Computed values

Compound  Space group  Case  Theory  Result  expt.
Al₂SiTe  No. 122  substitutional germanium impurity at the tellurium site (GeTe)  r2SCAN, against HSE06's band edges  EA − EV 0.38 eV; trap depth of the deepest defect level, relative to the nearest band edge 0.42 eV  -
indium molybdenum telluride (InMo₃Te₃)  No. 176  -  r2SCAN+rVV10  density 7.32 g/cm^3; formation energy ΔEcp relative to the most competing phases -8 meV/atom; cohesive energy Ec 4.27 eV atom⁻¹  -
rock-salt SnTe  No. 225  NSP calculation  HSEsol  calculated E_gap 0.06 eV  SnTe (rock-salt, Fm-3m): band gap 0.3 eV (0 K, direct)
Zn2TeSe  P3m1  -  r2SCAN+rVV10  net spin moment 0.00 μB per atom  -
CuTiF6  P-1  (10-1) surface  r2SCAN+rVV10  γ_surf 0.37 J/m2  -
zirconium palladium silicide (ZrPdSi)  No. 62  NSP calculation  DFT (r2SCAN)  V/N 16.4 Å³ per atom  -
sodium barium palladium arsenide (Na₁₅Ba₁₂PdAs₁₆)  No. 8  -  r2SCAN+rVV10  V/N 27.3 Å³ per atom  -
Bi₂GeTe₄  No. 166  -  r2SCAN+rVV10  surface tellurium vacancy formation energy 1.61 eV  -
indium bismuth telluride (In₅Bi₂Te)  No. 140  -  r2SCAN+rVV10  formation energy -0.05 eV atom⁻¹  -
yttrium tantalum nitride (YTaN₂)  No. 62  -  DFT (r2SCAN)  formation energy -1.63 eV atom⁻¹  -
Co2FeO4  Imma  -  r2SCAN+U  free energy of adsorption ΔG_ads of OH 1.40 eV; oxygen evolution overpotential η 0.71 V; Gibbs free energy change for converting adsorbed OH to adsorbed O 1.94 eV; unsigned offset of the step free energy ΔG(OH → O) from 1.6 eV 0.34 eV  -
YCuSe2  P21/c  -  DFT (r2SCAN)  V/N 21.1 Å³ per atom  -